Simulation summary

Formula & Case & Functional & Remark & a$_{iso}$(¹¹⁹Sn) [MHz] & ¹¹⁹Sn dipolar hyperfine coupling T (A∥ = a$_{iso}$ + 2T) [MHz] \\
\hline
tetragonal rutile SnO$_2$ & substitutional Ir on the Sn site (IrSn), charge +1, spin 1, about D2h symmetry, nucleus: Sn with 6 O at 2.06 to 2.07 Å, 4.77 Å from the atom with the most spin, mean of 4 alike & PBEsol on HSE06 geometries & the isotropic part lacks core polarization & 3.06 & -0.21 \\
monoclinic HfO$_2$ & defect pair of substitutional Sn on the Hf site and Cu in an interstitial position (Sn$_{\mathrm{Hf}}$–Cu$_{\mathrm{i}}$), charge 0, spin 1/2, about C1 symmetry, nucleus: Sn with 5 O at 2.03 to 2.21 Å and 1 Cu at 2.45 Å, part of the defect and with the most spin & DD-PBE0 on HSE06 geometries & this charge is never the stable one; the isotropic part lacks core polarization & -20142 & -125 \\
diamond cubic Si & defect pair of substitutional Pt and substitutional Sn (PtSi–SnSi), charge -1, spin 1/2, about C1 symmetry, nucleus: Sn with 3 Si at 2.55 to 2.56 Å and 1 Pt at 2.56 Å, part of the defect, 2.56 Å from the atom with the most spin & DD-PBE0 on HSE06 geometries & sensitive to the k-mesh; the isotropic part lacks core polarization & 79.3 & -1.97 \\